DFT results

Q: What does rVV10 give for HfZrS2Se2 (space group Cm) (+1% uniaxial strain along [010])?
A: The calculated E_gap is 0.62 eV.

Task: estimate the DFT (PBEsol) result for Mg3AlGaS6 (space group No. 160).
Answer: calculated direct band gap 0.900 eV